Si(100)-(2×1), with one H on each dimer atom, etch step (*Si)2SiCl2 → the surface without it + SiCl2(g) (SiCl2 leaving; once the site has reacted with 1 HCl), 1.18 nm² cell by rev-vdW-DF2//r2SCAN+rVV10 (remark: r2SCAN+rVV10 missed its lab check on barriers; a spin crossing wasn't calculated; the saddle may be that of another motion) -> overall barrier (largest rise from any state to a later one, desorption included) 2.99 eV